compound	space group	case	theory	remark	cubic anharmonic force as a percentage of the harmonic force at classical thermal displacements	four-phonon share of heat-carrying phonon scattering in per cent	100 × κ_C/(κ_P + κ_C)
NiGa2TeO6	C2/c, no. 15	at 600 kelvin	r2SCAN+U	-	22	10	15
AlB2-type MgB2	-	at 600 kelvin	DFT (r2SCAN)	-	20	10	1
Tb3Cu3Sb4	I-43d, no. 220	at 300 kelvin	DFT (r2SCAN)	-	17	4	9
NbAu2	P6/mmm, no. 191	at 600 kelvin	DFT (r2SCAN)	These force constants put the top of the spectrum at 198 cm⁻¹, where frozen waves give 189, so the fit is doubtful	24	20	2
CuP4Se4I	Cmce	at 300 K	r2SCAN+rVV10	-	16	14	14
Li3Sr2TaN4	Pnnm, no. 58	at 300 kelvin	DFT (r2SCAN)	-	16	13	18
CoVO4	C2/m, no. 12	at 300 kelvin	r2SCAN+U	-	13	4	2
Sr(VO)2(PO4)2	Fdd2, no. 43	at 600 kelvin	r2SCAN+U	-	19	14	27
RbYbO2	R-3m, no. 166	at 600 kelvin	DFT (r2SCAN)	-	25	22	5
PtSn3S8	R-3m, no. 166	at 600 kelvin	r2SCAN+rVV10	-	21	9	4
stibiocolumbite (NbSbO4)	-	at 600 kelvin	DFT (r2SCAN)	-	20	24	58
CeHf7O16	P1, no. 1	at 600 kelvin	DFT (r2SCAN)	-	17	7	29
BaMnP2O7	P21/c, no. 14	at 600 kelvin	r2SCAN+U	-	19	30	55
Bi2AlCrO6	R3, no. 146	at 600 kelvin	r2SCAN+U	-	19	21	33
α-MgSO4	-	at 600 kelvin	DFT (r2SCAN)	-	16	19	11
Am2Ge2O7	Fd-3m, no. 227	at 300 kelvin	DFT (r2SCAN)	-	13	4	7